DFT results

formula & method & remark & segregation energy from the energetically most favorable site in bulk molybdenum (negative if exothermic) [eV] \\
\hline
Cl diffusion along the Σ11 (113)[1-10] symmetric tilt grain boundary in bcc Mo & GGA-PBEsol & the same calculation in r2SCAN missed its lab check & -2.27 \\